DFT results

r²SCAN+rVV10 gives the (001) surface of Rb2PdPt2S4 (rubidium palladium platinum sulfide) in Fmmm, no. 69 a surface energy σ of 0.19 J/m².

r²SCAN predicts that the (10-11) surface of Zr-Ni-Ga compound ZrNiGa in P-62m, no. 189 (spin polarisation off) has a surface energy σ of 2.00 J/m².

GGA-PBE predicts that the (311) surface of SrNi2 in Fd-3m (no spin) has a surface energy σ of 0.82 J/m².

r²SCAN gives the (110) surface of LiIr2Al in Fm-3m a surface energy σ of 2.21 J/m².

GGA-PBE predicts that the (001) surface of Th-Pd compound Th2Pd in I4/mcm, no. 140 has a surface energy σ of 1.22 J/m².

r²SCAN+rVV10 gives the (11-26) surface of TiMoN2 in R-3m (remark: perhaps lowered by a distortion) a surface energy σ of 1.78 J/m².

r²SCAN gives the (001) surface of Ba5Pd2H3 (barium palladium hydride) in C2/m, no. 12 (another cut of the same face) a surface energy σ of 0.38 J/m².

r²SCAN gives the (01-12) surface of Ca-Pt-Ga compound Ca2Pt3Ga in R-3m, no. 166 a surface energy σ of 1.19 J/m².

r²SCAN predicts that LiAlGeO4 (010) in Imma, no. 74 has a surface energy σ of 2.32 J/m².

r²SCAN gives the (103) surface of HfMoGe (hafnium molybdenum germanide) in Pnma, no. 62 a surface energy σ of 2.39 J/m².

GGA-PBE predicts that the (001) surface of ThNi in Pnma (no spin) has a surface energy σ of 1.20 J/m².

rev-vdW-DF2 gives 2H-SnS2 (0001) a surface energy σ of 0.14 J/m².

r²SCAN+rVV10 predicts that V2AlC MAX phase (10-12) in P6_3/mmc, no. 194 has a surface energy σ of 2.91 J/m².

r²SCAN predicts that the (001) surface of CaRhGe (calcium rhodium germanide) in P4/nmm, no. 129 has a surface energy σ of 0.51 J/m².

r²SCAN+rVV10 predicts that KAlSbH (11-22) in P3m1, no. 156 has a surface energy σ of 0.60 J/m².

r²SCAN+rVV10 predicts that La2Sb3Te (110) in P-4m2, no. 115 (another cut of the same face) has a surface energy σ of 0.72 J/m².

r²SCAN+rVV10 gives the (11-20) surface of BaSn2H (barium tin hydride) in P3m1, no. 156 a surface energy σ of 0.39 J/m².

r²SCAN+rVV10 predicts that the (111) surface of Lu-Pd-Pb compound LuPdPb in F-43m, no. 216 has a surface energy σ of 1.33 J/m².

r²SCAN gives the (001) surface of Ba-Pa-Os-Ir compound BaPaOsIr in Pmmn, no. 59 a surface energy σ of 0.17 J/m².

GGA-PBE gives NaCl-type LaO (331) a surface energy σ of 1.04 J/m².

r²SCAN+rVV10 gives Ba(OH)2 (201) in Pnma, no. 62 a surface energy σ of 0.39 J/m².

GGA-PBE gives Cu3Au-type PaIr3 (111) a surface energy σ of 2.13 J/m².

r²SCAN gives the (10-13) surface of WB4 (tungsten boride) in P6_3/mmc, no. 194 a surface energy σ of 3.33 J/m².

r²SCAN+rVV10 predicts that tetragonal Mo5Si3 (100) in I4/mcm, no. 140 has a surface energy σ of 2.87 J/m².

r²SCAN gives the (100) surface of ScRh3C in Pm-3m a surface energy σ of 1.89 J/m².

r²SCAN gives the (01-1) surface of AlMo6S8 (aluminum molybdenum sulfide) in P1, no. 1 a surface energy σ of 0.53 J/m².

r²SCAN predicts that Co4P6N12S (211) in I-43m, no. 217 (remark: may be polar) has a surface energy σ of 1.88 J/m².

GGA-PBE gives B2 YRh (110) in Pm-3m, no. 221 a surface energy σ of 1.27 J/m².

r²SCAN+rVV10 gives Ba3BiBO3 (110) in P-42_1m, no. 113 a surface energy σ of 0.54 J/m².

r²SCAN predicts that the (100) surface of LaPt2Si2 (lanthanum platinum silicide) in P4/nmm, no. 129 has a surface energy σ of 1.27 J/m².

r²SCAN gives the (10-13) surface of CaCdSi (calcium cadmium silicide) in P6_3/mmc, no. 194 a surface energy σ of 0.91 J/m².

r²SCAN predicts that full-Heusler YPd2Bi (331) has a surface energy σ of 0.96 J/m².